Calculations on strontium cadmium antimonide (Sr₂CdSb₂) in #36 with r2SCAN yield a min. optical phonon freq. at Γ (imag. as negative) of 52.10 cm⁻¹, a mean κ_lat (T = 300 K) of 1.354 W/(m K) and a direction-averaged lattice contribution to the thermal conductivity at 300 K with every element isotopically pure of 1.357 W/(m K). With AM05, we obtain for magnesium lanthanum thallium nitride (MgLa₂TlN) in #123 a min. optical phonon freq. at Γ (imag. as negative) of 55.88 cm⁻¹. With PET-OMAD-S (machine-learned potential), we obtain for Y2HfTi3Ir4 in C222 (+1.6% uniaxial strain along [100], other dimensions held) a min. optical phonon freq. at Γ (imag. as negative) of 55.76 cm⁻¹. Calculations on ZrIn₃ intermetallic in #139 with PBEsol yield a min. optical phonon freq. at Γ (imag. as negative) of 78.89 cm⁻¹.